Computed values

1. tetragonal Mn4BaO8 (I4/m, #87): r2SCAN bulk elastic modulus 176 GPa
2. GaAlAsP (Pmm2): r2SCAN+rVV10 bulk elastic modulus 83 GPa
3. CuBSeS (I212121): r2SCAN bulk elastic modulus 109 GPa
4. monoclinic BeNb2Si (P21/m, #11): r2SCAN bulk elastic modulus 190 GPa
5. Al2Te5 (C2/m): r2SCAN+rVV10 bulk elastic modulus 20 GPa
6. orthorhombic tetraarsenic triselenide (Pnma, #62): r2SCAN+rVV10 bulk elastic modulus 12 GPa
7. ZrCo4Al (F-43m), no spin: r2SCAN bulk elastic modulus 211 GPa
8. La3Ni (Pnma): r2SCAN+rVV10 bulk elastic modulus 35 GPa
9. Li3Pd2Ga (I41/amd): r2SCAN bulk elastic modulus 75 GPa
10. rhombohedral Cd3Ag3Y2 (R3m, #160): r2SCAN+rVV10 bulk elastic modulus 81 GPa
11. Ba3Fe2O6 (P21/c): r2SCAN bulk elastic modulus 58 GPa
12. monoclinic SrFe2P2O8 (P21/c, #14): r2SCAN+U bulk elastic modulus 83 GPa
13. orthorhombic In9Ir4Sc11 (Cmmm, #65): r2SCAN+rVV10 bulk elastic modulus 94 GPa
14. triclinic ZrHf14MnO32 (P1, #1): r2SCAN bulk elastic modulus 217 GPa
15. tetragonal BiZrMg (P4/nmm, #129): PBEsol bulk elastic modulus 67 GPa
16. CuNbO3 (C2/m): r2SCAN+U bulk elastic modulus 54 GPa